First-principles data

r2SCAN predicts that P(N)–Nᵢ in wurtzite gallium nitride (charge -1, C1 symmetry, local vibrational mode: the highest of 3 found about its light atoms, shared by the defect's P and N) has a ν_harm(¹⁵N) − ν_harm(¹⁴N) for isotopic substitution of the defect N of -23.7 1/cm.